compound; case; functional; remark; result
O_i in low-density a-InGaZnO4 (ρ = 4.75 g/cm³); at a site where it rests at charge 0 as a peroxide ion, with O bonded to Ga at 1.86 Å, and O bonded to Zn at 1.97 Å, In at 2.14 Å, Fermi level at the conduction band minimum, against ½O2; HISS; "a learned potential made the glass; not checked against measurements, and a related check on crystals missed; one site in one model"; "formation energy (charge 0) 0.85 eV; formation energy (charge -2) -1.62 eV"
Ti(CH3)Cp2 adsorbed on Si-terminated C49-TiSi2(021) (axes a < c < b); -; optB88-vdW//rev-vdW-DF2; "the same calculation in rev-vdW-DF2 missed its lab check; some starts fell apart, so it may be short-lived"; formation energy (against Ti(s), CH4(g) and H2(g)) 9.66 eV
F on O's site in amorphous In-Ga-Zn oxide (In:Ga:Zn = 4:2:3); at an O site originally bonded to In at 2.05 Å, In at 2.10 Å, In at 2.11 Å, Fermi level at the conduction band minimum, against ½F2 and ½O2; DD-PBE0; "a learned potential made the glass; not checked against measurements; one site in one model"; "formation energy (charge +1) -0.74 eV; formation energy (charge -1) -0.09 eV"
N on O's site in amorphous In-Ga-Zn oxide (In:Ga:Zn = 2:1:3); at an O site originally bonded to In at 2.19 Å, In at 2.22 Å, In at 2.23 Å, In at 2.25 Å, Fermi level at the conduction band minimum, against ½N2 and ½O2; HSE06; "a learned potential made the glass; not checked against measurements, and a related check on crystals missed; one site in one model"; "formation energy (charge +1) 5.54 eV; formation energy (charge -1) 4.03 eV"
adsorbed C2H5 on Ni(111); -; r2SCAN+rVV10//rev-vdW-DF2; the same calculation in rev-vdW-DF2 missed its lab check; formation energy (against CH4(g) and H2(g)) 1.05 eV
NH2N* on the N-terminated ε-TaN(10-11) surface; -; r2SCAN+rVV10//rev-vdW-DF2; the same calculation in rev-vdW-DF2 missed its lab check; formation energy (against NH3(g) and H2(g)) -0.47 eV
interstitial H near the interface of monoclinic HfO2(001) on amorphous SiO2; 3.4 Å into the amorphous SiO2 from interface 2, bonded to 1 O at charge +1, bonded to 1 Si at charge -1, Fermi level at the VBM of monoclinic HfO2, against H2 molecules; r2SCAN; "one site in one model; not checked against measurements"; "formation energy (charge 0) 2.38 eV; formation energy (charge -1) 4.22 eV"
COH adsorbed on Si-terminated NiSi2(111); -; RPBE//rev-vdW-DF2; the same calculation in rev-vdW-DF2 missed its lab check; formation energy (against CH4(g), H2O(g) and H2(g)) 3.35 eV
adsorbed CH on Ir(111); -; rev-vdW-DF2; this method missed its lab check; formation energy (against CH4(g) and H2(g)) 0.41 eV
substitutional Cl at the O site in a-InGaZnO with In:Ga:Zn = 2:3:1; at an O site originally bonded to Ga at 1.85 Å, Ga at 2.02 Å, In at 2.09 Å, Fermi level at the conduction band minimum, against ½Cl2 and ½O2; HSE06; "a learned potential made the glass; not checked against measurements; one site in one model"; "formation energy (charge +1) 1.39 eV; formation energy (charge -1) 3.80 eV"
surface vacancy defect (V_Mo) on BCC molybdenum (111); ideal cut; PBEsol; "not checked against measurements; this ideal face wouldn't be stable in equilibrium"; formation energy (against the bulk) 0.65 eV
adsorbed CH3CNHCH3 on Rh(111); -; rev-vdW-DF2; this method missed its lab check; formation energy (against CH4(g), NH3(g) and H2(g)) 1.63 eV
adsorbed CH3C(CH)CH3 on Ru(0001); -; rev-vdW-DF2; this method missed its lab check; formation energy (against CH4(g) and H2(g)) 2.07 eV
MoO(OH) on a tetragonal MoSi2(110) surface terminated by both Mo and Si atoms; -; rev-vdW-DF2; this method missed its lab check; formation energy (against Mo(s), H2O(g) and H2(g)) -1.35 eV
Al(C2H5)Cp adsorbed on Al-terminated θ-CuAl2(001); -; RPBE//rev-vdW-DF2; "the same calculation in rev-vdW-DF2 missed its lab check; a bond is so stretched that an adsorbate may be little more than its pieces"; formation energy (against Al(s), CH4(g) and H2(g)) 8.18 eV
N_O in amorphous Ga-Zn oxide (Ga:Zn = 1:1); at an O site originally bonded to Ga at 1.83 Å, Ga at 1.84 Å, Zn at 1.98 Å, Fermi level at the conduction band minimum, against ½N2 and ½O2; HISS; "a learned potential made the glass; not checked against measurements, and a related check on crystals missed; a single hole may be bound too weakly; one site in one model"; formation energy (charge 0) 4.59 eV